DFT results

Mg3Fe2O7(100) (space group Cmc21, #36), MgO-terminated, with O beneath, from the bulk band edges; r2SCAN+U; electron affinity χ: 4.63 eV
ordered Cd0.25Zn0.75S(110) (space group P-43m, #215), CdZnS2-terminated, with S beneath, from the bulk band edges; hybrid DFT (HSE06); electron affinity χ: 3.69 eV
ordered MgTe0.5Se0.5(110) (space group I-42d, #122), Mg-terminated, with TeSe beneath, from the bulk band edges; hybrid DFT (HSE06); electron affinity χ: 3.20 eV
Sr2CeO4 (distrontium cerate) (space group Pbam, #55), (010) surface plane, O-terminated, with Sr beneath, from the bulk band edges; hybrid DFT (HSE06); electron affinity χ: 0.81 eV
KTb2CuS4(100) (space group Cmcm, #63), KTb2CuS4-terminated, with KTb2CuS4 beneath, from the bulk band edges; hybrid DFT (HSE06) (remark: 4f levels left out); electron affinity χ: 3.19 eV
cadmium metagermanate ilmenite(0001) (space group R-3, #148), Cd-terminated, with 3 O beneath, from the bulk band edges; hybrid DFT (HSE06); electron affinity χ: 3.09 eV
X2-Er2SiO5 (space group C2/c), (10-1) surface, ending in O over O and Er, from the bulk band edges; hybrid DFT (HSE06) (remark: 4f levels left out); electron affinity χ: 1.81 eV
Ca3Al2O6 (tricalcium aluminate) (space group I4/mmm, #139), (103) surface plane, O-terminated, with Ca beneath, from the bulk band edges; DFT (r2SCAN); electron affinity χ: 2.17 eV
MnAl2Te4 (space group I-42m), (103) surface, ending in Te over Al, from the bulk band edges; hybrid DFT (HSE06); electron affinity χ: 4.13 eV
BaTeO4 (barium tellurate) (space group P21/c, #14), (100) surface plane, O-terminated, with Ba beneath, from the bulk band edges; DFT (r2SCAN); electron affinity χ: 2.19 eV
KNaThF6(10-10) (space group P-3, #147), terminated by a half layer of Na, with F beneath, from the bulk band edges; DFT (r2SCAN); electron affinity χ: 0.48 eV
GeSiS3(100) (space group P21/c, #14), S-terminated, with Si beneath, from the bulk band edges; hybrid DFT (HSE06); electron affinity χ: 3.46 eV
Hg2CdS3(100) (space group Cmc21, #36), HgS-terminated, with CdS beneath, from the bulk band edges; hybrid DFT (HSE06); electron affinity χ: 4.59 eV
pyrochlore Nd2Pt2O7(100), terminated by a half layer of Nd2Pt2, with O beneath, from the bulk band edges; hybrid DFT (HSE06) (remark: 4f levels left out); electron affinity χ: 1.35 eV
AgInAl4Se8 (space group C2), (001) surface, ending in AlSe over Se, from the bulk band edges; r2SCAN+rVV10; electron affinity χ: 4.44 eV
NiNb2O6 (nickel niobate) (space group Pbcn, #60), (110) surface plane, O-terminated, with O and NiNb beneath, from the bulk band edges; hybrid DFT (HSE06); electron affinity χ: 3.41 eV
RbLi6(BO3)2F (space group Pnma), (010) surface, ending in RbF over Li, from the bulk band edges; hybrid DFT (HSE06); electron affinity χ: -0.48 eV
AgCoPO4(001) (space group P-1, #2), O-terminated, with P beneath, from the bulk band edges; r2SCAN+U; electron affinity χ: 4.21 eV
BaNb2O6 (barium metaniobate) (space group Pmma, #51), (100) surface plane, terminated by a half layer of BaO, with O beneath, from the bulk band edges; hybrid DFT (HSE06); electron affinity χ: 3.20 eV
Pb2PdBr6(001) (space group P21/c, #14), Br-terminated, with Br and Pb beneath, from the bulk band edges; r2SCAN+rVV10; electron affinity χ: 4.80 eV
Fe(BF4)F(100) (space group C2/c, #15), F-terminated, with F and FeBF beneath, from the bulk band edges; hybrid DFT (HSE06); electron affinity χ: 2.39 eV
YAgZrS4(001) (space group Imma, #74), Ag-terminated, with 2 S beneath, from the bulk band edges; DFT (r2SCAN); electron affinity χ: 4.53 eV
Ga3AlO6 (space group P-1), (010) surface, ending in 2 O over GaAlO2, from the bulk band edges; hybrid DFT (HSE06); electron affinity χ: 3.29 eV
SnGe2O6(11-1) (space group C2/c, #15), O-terminated, with Ge beneath, from the bulk band edges; DFT (r2SCAN); electron affinity χ: 5.86 eV